Simulation summary

* Te⁻ formation from gaseous Te(OH) by electron attachment with loss of neutral OH: B2GP-PLYP-D3(BJ)//ωB97X-D3(BJ) (remark: not checked against measurements) thermodynamic threshold (T = 0 K) 0.74 eV
* NiAl(110) (clean surface), surface Ni atom (bonded to 6 Al and 4 Ni, and to Si of the adsorbate; 0.1 Å below the adsorbate-free surface's top heavy atom) beside intact adsorbed SiH3, adsorbate coverage of 1.08 per nm²: r²SCAN ΔSCF on r²SCAN+rVV10 geometries (remark: its lab check passed, but had no case like this) binding energy of the Ni 2p3/2 photoemission line (zero at the Fermi level, calibrated using one measured line) 853.14 eV, XPS chemical shift of Ni 2p3/2 from the substrate component 0.26 eV, initial-state contribution to the Ni 2p3/2 core-level shift relative to the substrate peak 0.23 eV, core-hole screening contribution to the Ni 2p3/2 BE shift relative to the substrate signal 0.03 eV
* rutile TiO2 with 1 Mg for Ti and 1 O vacancy in 8 formula units, lowest arrangement found, (101) film clamped to the lattice of IrO2, space group P1, the ideal rutile cell's axes: DFT (LDA) (remark: not checked against measurements; for one orientation of the dopants) lattice constant a 4.603 angstrom, b-axis length 4.440 angstrom, c-axis lattice constant 2.964 angstrom, formula-unit volume 30.28 Å3, maximum lattice angle deviation from 90° 1.4 °
* 3C-GaP, Al interstitial (Al_i), μi = μi(pure element) for every species: rev-vdW-DF2 with HSE06 band edges (remark: a lower state may be missing; the guest may have taken a host atom's site; not checked against measurements) defect formation energy E^f for a mid-gap Fermi level 2.69 eV, favoured charge state with the Fermi energy at the middle of the band gap 1 e
* HfO2 with the monoclinic P21/c structure, Ba acceptors on 3.12% of the cation sublattice, O-site vacancies (1.56%) providing charge compensation, stress-free, Hf31BaO63 SQS supercell, one configuration: DFT (LDA) (remark: not checked against measurements) energy referenced to the polar Pca21 structure -33.2 meV per formula unit
* aqueous cleavage of the B-O bond of [B(OH)2F-OSiH3]⁻ (a cluster model of borosilicate glass) by water (helped by H3PO4), reactants plus 3 explicit H2O, etchant conc. 1 M, dissociative mechanism: B3LYP-D4/C-PCM (remark: this method missed its lab check) Gibbs free energy rise ΔG (25 °C, between the two barrier-defining points of ωB97M-V) 31.5 kJ mol⁻¹
* NaCl-type MgO–BeO superlattice with (110) orientation, layers 7 and 1 cation planes thick, respectively, unstressed cell, space group Pm: HSE06 on r²SCAN+rVV10 geometries (remark: not checked against measurements) calculated band gap Eg 6.6 eV
* YF3(010) slab, reaction Y* + TMEDA(g) → Y(TMEDA)* (TMEDA = tetramethylethylenediamine) at a top Y atom (originally bonded to 8 F), 1.66 nm² slab cell: HSE06-D3(BJ)//r²SCAN+rVV10 (remark: not checked against measurements) reaction energy of the ligand uptake step -1.29 eV
* one Li atom on free-standing pristine monolayer 1H-MoS2: RPBE on r²SCAN+rVV10 geometries (remark: the same calculation in r2SCAN+rVV10 missed its lab check) E_bind at the most favourable binding site, free-atom reference, positive when bound 1.41 eV, ΔETS for atom permeation, referenced to the gas-phase atom 2.91 eV
* bimolecular surface reaction of Al(CH3)3 and RuF5 adsorbates to Al(CH3)3F and RuF4 adsorbates on the (0001) face of ruthenium: harmonic transition-state theory on RPBE//rev-vdW-DF2 (remark: a lower path, on which other bonds change too, may exist; no saddle, as the path falls straight to the products; further bonds break past the saddle) log10(kf/s⁻¹) at 200 °C, per site at unit coverages 6.5, log10(kf/s⁻¹) at 300 °C, per site at unit coverages 7.5, log10(kf/s⁻¹) at 400 °C, per site at unit coverages 8.3
* an O vacancy near the interface of SiO2 on the polar faces of 4H-SiC, 4.0 Å into the amorphous SiO2 from interface 1, the Si face, (0001), of 4H-SiC against SiO2, at a site bonded to 2 Si: DFT-HSE06 (remark: one site in one model; one charge is only metastable; a nearby site is lower; a lower state of another sort isn't counted; this method missed its lab check) (+2/+1) charge transition level above the VBM of 4H-SiC -0.19 eV, depth of the +2/+1 charge transition level below the conduction band edge of 4H-SiC 3.33 eV, thermodynamic transition level ε(+2/+1) relative to the valence band maximum of amorphous SiO2 2.14 eV, energy from the +2/+1 transition level up to the amorphous SiO2 CBM 5.33 eV, (+2/0) charge transition level above the VBM of 4H-SiC -0.21 eV, depth of the +2/0 charge transition level below the conduction band edge of 4H-SiC 3.35 eV
* the gas-phase dissociation Mo(CO)2(PMe3) → Mo(CO)2 + PMe3: PBE0-D3(BJ)//ωB97X-D3(BJ) (remark: not checked against measurements; a ground state's spin is unsure) BDE at 0 K 2.51 eV